Computed values

Q: What does MACE-MPA-0 (machine-learned potential) give for As_{C} (5-fold site) in rhombohedral aluminium carbide (1 of 27 replaced)?
A: The substitution energy is 1.8 eV.

Task: estimate the LDA result for the (010) face of Na₂PtS₂ in No. 71 (9.9 Å thick film).
Answer: work function 4.9 eV

Task: estimate the PBEsol result for V₂Pd₂C in No. 166.
Answer: elastic constant C33 382.7 GPa, elastic constant C44 75.95 GPa, Poisson's ratio (Hill average) 0.329, longitudinal speed of sound in a polycrystal 6.028 km/s, transverse speed of sound in a polycrystal 3.045 km/s and elastic Debye temperature 442.7 K

Q: What does HSE06 give for the (100) surface of YMoO3 in Pnma (8.8 Å film) (remark: not the ground state)?
A: The theoretical band gap is 1.3 eV.

Task: estimate the optPBE-vdW result for neutral V_{S} (site 1 of 4) in MgZn₇S₄Se₄ in No. 156 (48-atom supercell, referenced to the pure elements) (remark: doubtful: it includes the strain energy of another functional's geometry).
Answer: formation energy 3.5 eV

Task: estimate the HSE06 result for S_{O} in IrO₂ (iridium dioxide) in No. 136 (1 of 16 replaced).
Answer: substitution energy 2.0 eV

Q: What does PBEsol give for Ge_{Pt} in fluorite-type PtSn₂ (1 of 8 replaced) (remark: doubtful)?
A: The density of states within about 0.4 eV of the Fermi level is 0.466 states/eV per atom.

Task: estimate the AM05 result for CdInPS in No. 160.
Answer: formation energy -0.4 eV/atom

Q: What does PBEsol give for Fe substituting for Sn in Ni3Sn in P63/mmc (1 in 6)?
A: The density of states within about 0.4 eV of the Fermi level is 0.925 states/eV per atom, the spin polarisation near the Fermi level is -13.03 %, the net spin moment of the cell is 4.785 μB and the largest spin moment on one atom is 3.031 μB.

Task: estimate the r2SCAN result for Ba₂TiSnO₆ in No. 225.
Answer: shear modulus (Hill average) 108.0 GPa, Young's modulus (Hill average) 267.1 GPa, energy of mixing from BaTiO3 and BaSnO3 in the P4mm structure -3.823 meV/atom, Poisson's ratio (Hill average) 0.237, longitudinal speed of sound in a polycrystal 6.860 km/s and transverse speed of sound in a polycrystal 4.027 km/s

Q: What does PBEsol give for Hf₂Mn₃Fe in No. 194?
A: The net magnetic moment is 0.4 μB/atom.

Task: estimate the mTASK result for Bi_{Pt} in half-Heusler TiPtGe (12.5% Bi-doped) (remark: doubtful: the moment doesn't fit the electron count, so bands are partly filled on this k-mesh).
Answer: net spin moment of the cell 3.889 μB and largest spin moment on one atom 0.987 μB

Task: estimate the LDA result for Cd₂SnGeP₂As₂ in No. 5 (remark: doubtful: it includes the strain energy of another functional's geometry).
Answer: formation energy -0.1 eV/atom

Task: estimate the r2SCAN result for Ni₃Cu₄ in No. 12.
Answer: shortest distance between two atoms 2.362 Å

Q: What does r²SCAN+SOC give for the (010) face of Zn₃STe₂ in No. 44 (12.4 Å thick film) (remark: doubtful: it includes the strain energy of another functional's geometry)?
A: The surface energy is 0.3 J/m2.

Q: What does PBEsol give for KTlHgSnTe₄ in No. 23?
A: The hole mass (harmonic mean over directions) is 0.710 m_e, the shear modulus (Hill average) is 12.82 GPa, the Young's modulus (Hill average) is 32.39 GPa, the highest zone-centre vibration of the computed cell is 180.1 cm⁻¹, the energy of mixing from Tl2HgSnTe4 and K2HgSnTe4 in the I-42m structure is -5.159 meV/atom and the Poisson's ratio (Hill average) is 0.263.